We ran Boltzmann equation in r2SCAN on ScIn(PO4)2 (I-4m2) and found that its orientationally averaged κ_lat at room temperature from r2SCAN is 9.5 W/mK.